Simulation summary

At the r²SCAN on r²SCAN+rVV10 geometries level, a surface Ti atom (bonded to 3 N, and to O of the adsorbate; 0.7 Å above the adsorbate-free surface's top heavy atom) beside reacted H2O2 (split into O (on Ti) and H2O (with no bond to the surface)) on TiN(111) with a complete NH monolayer at the would-be N positions (adsorbate coverage of 1.08 per nm²) (remark: an idealized termination; other products may be lower) shows a ground-state partial charge on Ti from Bader analysis of 2.06 e and a q_Bader(Ti) with the core hole (hole charge included) of 1.79 e.
At the r²SCAN on r²SCAN+rVV10 geometries level, a surface Ti atom (bonded to 6 O; 1.5 Å below the adsorbate-free surface's top heavy atom) beside the adsorbed product of the step O-H* + Ti(OMe)4 → O-Ti(OMe)3* + MeOH on hydroxylated anatase TiO2(001) surface (4.7 terminal OH/nm²) (adsorbate coverage of 0.78 per nm²) (remark: the real surface's full reconstruction is left out; the product may have lower forms; less sure, as electrons probably drifted into a level that the hole pulls down) shows a q_Bader(Ti) with the core hole (hole charge included) of 2.12 e.